{"compound": "Tb3NS3", "space_group": "Pnma", "method": "DFT-r2SCAN", "rms displacement along one axis at 0 K (Tb) [Å]": 0.034, "rms displacement along one axis at 0 K (N) [Å]": 0.053, "rms displacement along one axis at 0 K (S) [Å]": 0.051}
{"compound": "LiCdSb", "space_group": "F-43m", "method": "r2SCAN+rVV10", "rms displacement along one axis at 0 K (Li) [Å]": 0.102, "rms displacement along one axis at 0 K (Cd) [Å]": 0.046, "rms displacement along one axis at 0 K (Sb) [Å]": 0.040}
{"compound": "LiGaSi", "space_group": "F-43m", "method": "DFT-r2SCAN", "rms displacement along one axis at 0 K (Li) [Å]": 0.092, "rms displacement along one axis at 0 K (Ga) [Å]": 0.043, "rms displacement along one axis at 0 K (Si) [Å]": 0.050}
{"compound": "Cu2HgSe4Si", "space_group": "I-42m, #121", "method": "DFT-r2SCAN", "rms displacement along one axis at 0 K (Cu) [Å]": 0.055, "rms displacement along one axis at 0 K (Hg) [Å]": 0.044, "rms displacement along one axis at 0 K (Si) [Å]": 0.049, "rms displacement along one axis at 0 K (Se) [Å]": 0.043}
{"compound": "Ga3O3(PO4)", "space_group": "R3m", "method": "DFT-r2SCAN", "rms displacement along one axis at 0 K (Ga) [Å]": 0.036, "rms displacement along one axis at 0 K (P) [Å]": 0.039, "rms displacement along one axis at 0 K (O) [Å]": 0.057}
{"compound": "indium selenide (In2Se3)", "space_group": "R-3c, #167", "method": "r2SCAN+rVV10", "rms displacement along one axis at 0 K (In) [Å]": 0.043, "rms displacement along one axis at 0 K (Se) [Å]": 0.043}
{"compound": "barium calcium cobalt nitride (BaCa4Co2N4)", "space_group": "P4/ncc, #130", "method": "DFT-r2SCAN", "rms displacement along one axis at 0 K (Ba) [Å]": 0.041, "rms displacement along one axis at 0 K (Ca) [Å]": 0.048, "rms displacement along one axis at 0 K (Co) [Å]": 0.043, "rms displacement along one axis at 0 K (N) [Å]": 0.063}
{"compound": "In4Sn3O12", "space_group": "P1", "method": "DFT-r2SCAN", "rms displacement along one axis at 0 K (In) [Å]": 0.033, "rms displacement along one axis at 0 K (Sn) [Å]": 0.031, "rms displacement along one axis at 0 K (O) [Å]": 0.055}
{"compound": "α-B3O6Pr", "method": "DFT-r2SCAN", "rms displacement along one axis at 0 K (Pr) [Å]": 0.031, "rms displacement along one axis at 0 K (B) [Å]": 0.051, "rms displacement along one axis at 0 K (O) [Å]": 0.056}
{"compound": "Pt5InSi", "space_group": "P4/mmm", "method": "DFT-r2SCAN", "rms displacement along one axis at 0 K (Pt) [Å]": 0.030, "rms displacement along one axis at 0 K (In) [Å]": 0.036, "rms displacement along one axis at 0 K (Si) [Å]": 0.045}
{"compound": "calcium manganese fluoride (Ca4MnF10)", "space_group": "R-3m, #166", "method": "r2SCAN+U", "rms displacement along one axis at 0 K (Ca) [Å]": 0.046, "rms displacement along one axis at 0 K (Mn) [Å]": 0.048, "rms displacement along one axis at 0 K (F) [Å]": 0.062}
{"compound": "CaSiF6", "space_group": "R-3", "method": "DFT-r2SCAN", "rms displacement along one axis at 0 K (Ca) [Å]": 0.050, "rms displacement along one axis at 0 K (Si) [Å]": 0.045, "rms displacement along one axis at 0 K (F) [Å]": 0.068}
{"compound": "thoreaulite (O6SnTa2)", "method": "DFT-r2SCAN", "rms displacement along one axis at 0 K (Sn) [Å]": 0.039, "rms displacement along one axis at 0 K (Ta) [Å]": 0.027, "rms displacement along one axis at 0 K (O) [Å]": 0.056}
{"compound": "CrSnMoO6", "space_group": "P42nm", "method": "r2SCAN+U", "rms displacement along one axis at 0 K (Cr) [Å]": 0.035, "rms displacement along one axis at 0 K (Sn) [Å]": 0.029, "rms displacement along one axis at 0 K (Mo) [Å]": 0.030, "rms displacement along one axis at 0 K (O) [Å]": 0.052}
{"compound": "FeGe2La6S14", "space_group": "P3, #143", "method": "DFT-r2SCAN", "rms displacement along one axis at 0 K (La) [Å]": 0.037, "rms displacement along one axis at 0 K (Fe) [Å]": 0.052, "rms displacement along one axis at 0 K (Ge) [Å]": 0.041, "rms displacement along one axis at 0 K (S) [Å]": 0.053}
{"compound": "C4H4CoN2O6V2", "space_group": "C2/c", "method": "r2SCAN+rVV10", "rms displacement along one axis at 0 K (Co) [Å]": 0.043, "rms displacement along one axis at 0 K (V) [Å]": 0.038, "rms displacement along one axis at 0 K (C) [Å]": 0.067, "rms displacement along one axis at 0 K (O) [Å]": 0.062, "rms displacement along one axis at 0 K (N) [Å]": 0.061, "rms displacement along one axis at 0 K (H) [Å]": 0.140}
{"compound": "strontium copper chromium sulfide (SrCuCrS3)", "space_group": "P21/m, #11", "method": "DFT-r2SCAN", "rms displacement along one axis at 0 K (Sr) [Å]": 0.044, "rms displacement along one axis at 0 K (Cu) [Å]": 0.050, "rms displacement along one axis at 0 K (Cr) [Å]": 0.042, "rms displacement along one axis at 0 K (S) [Å]": 0.050}
{"compound": "orthorhombic Ga2Se3", "space_group": "Imm2, #44", "method": "r2SCAN+rVV10", "rms displacement along one axis at 0 K (Ga) [Å]": 0.045, "rms displacement along one axis at 0 K (Se) [Å]": 0.044}
{"compound": "S4SiZn2", "space_group": "I-42m, #121", "method": "DFT-r2SCAN", "rms displacement along one axis at 0 K (Zn) [Å]": 0.048, "rms displacement along one axis at 0 K (Si) [Å]": 0.048, "rms displacement along one axis at 0 K (S) [Å]": 0.052}
{"compound": "yttrium zirconium oxide (Y2Zr2O7)", "space_group": "Fd-3m, #227", "method": "DFT-r2SCAN", "rms displacement along one axis at 0 K (Y) [Å]": 0.042, "rms displacement along one axis at 0 K (Zr) [Å]": 0.033, "rms displacement along one axis at 0 K (O) [Å]": 0.059}
{"compound": "Ga2O8Si2Sr", "space_group": "C2/c, #15", "method": "DFT-r2SCAN", "rms displacement along one axis at 0 K (Sr) [Å]": 0.047, "rms displacement along one axis at 0 K (Ga) [Å]": 0.039, "rms displacement along one axis at 0 K (Si) [Å]": 0.043, "rms displacement along one axis at 0 K (O) [Å]": 0.062}
{"compound": "BaLi2MgO8P2", "space_group": "P-3, #147", "method": "DFT-r2SCAN", "rms displacement along one axis at 0 K (Li) [Å]": 0.086, "rms displacement along one axis at 0 K (Ba) [Å]": 0.035, "rms displacement along one axis at 0 K (Mg) [Å]": 0.051, "rms displacement along one axis at 0 K (P) [Å]": 0.039, "rms displacement along one axis at 0 K (O) [Å]": 0.056}
{"compound": "strontium calcium phosphide (Sr2CaP2)", "space_group": "Cmc21, #36", "method": "r2SCAN+rVV10", "rms displacement along one axis at 0 K (Sr) [Å]": 0.047, "rms displacement along one axis at 0 K (Ca) [Å]": 0.051, "rms displacement along one axis at 0 K (P) [Å]": 0.056}
{"compound": "chromium boride (Cr5B3)", "space_group": "I4/mcm, #140", "method": "DFT-r2SCAN", "rms displacement along one axis at 0 K (Cr) [Å]": 0.036, "rms displacement along one axis at 0 K (B) [Å]": 0.053}
{"compound": "potassium thallium tin oxide (K3Tl3SnO8)", "space_group": "R-3m, #166", "method": "DFT-r2SCAN", "rms displacement along one axis at 0 K (K) [Å]": 0.059, "rms displacement along one axis at 0 K (Tl) [Å]": 0.032, "rms displacement along one axis at 0 K (Sn) [Å]": 0.032, "rms displacement along one axis at 0 K (O) [Å]": 0.058}
{"compound": "Ba2MnZrSe5", "space_group": "Cmc21", "method": "r2SCAN+rVV10", "rms displacement along one axis at 0 K (Ba) [Å]": 0.041, "rms displacement along one axis at 0 K (Mn) [Å]": 0.052, "rms displacement along one axis at 0 K (Zr) [Å]": 0.043, "rms displacement along one axis at 0 K (Se) [Å]": 0.045}
{"compound": "MoO5SiSr", "space_group": "C2/c, #15", "method": "r2SCAN+U", "rms displacement along one axis at 0 K (Sr) [Å]": 0.044, "rms displacement along one axis at 0 K (Mo) [Å]": 0.031, "rms displacement along one axis at 0 K (Si) [Å]": 0.040, "rms displacement along one axis at 0 K (O) [Å]": 0.056}
{"compound": "MgZnSi2As4", "space_group": "I-4", "method": "DFT-r2SCAN", "rms displacement along one axis at 0 K (Mg) [Å]": 0.059, "rms displacement along one axis at 0 K (Zn) [Å]": 0.049, "rms displacement along one axis at 0 K (Si) [Å]": 0.049, "rms displacement along one axis at 0 K (As) [Å]": 0.042}
{"compound": "cesium cadmium arsenide (CsCd4As3)", "space_group": "P4/mmm, #123", "method": "r2SCAN+rVV10", "rms displacement along one axis at 0 K (Cs) [Å]": 0.052, "rms displacement along one axis at 0 K (Cd) [Å]": 0.047, "rms displacement along one axis at 0 K (As) [Å]": 0.047}
{"compound": "B2O4Yb", "space_group": "Pbcn, #60", "method": "DFT-r2SCAN", "rms displacement along one axis at 0 K (Yb) [Å]": 0.035, "rms displacement along one axis at 0 K (B) [Å]": 0.055, "rms displacement along one axis at 0 K (O) [Å]": 0.062}
{"compound": "yttrium copper scandium telluride (YCu2ScTe4)", "space_group": "P2/m, #10", "method": "r2SCAN+rVV10", "rms displacement along one axis at 0 K (Y) [Å]": 0.043, "rms displacement along one axis at 0 K (Cu) [Å]": 0.053, "rms displacement along one axis at 0 K (Sc) [Å]": 0.052, "rms displacement along one axis at 0 K (Te) [Å]": 0.040}
{"compound": "cadmium zinc selenide (CdZnSe2)", "space_group": "P-4m2, #115", "method": "r2SCAN+rVV10", "rms displacement along one axis at 0 K (Cd) [Å]": 0.046, "rms displacement along one axis at 0 K (Zn) [Å]": 0.050, "rms displacement along one axis at 0 K (Se) [Å]": 0.044}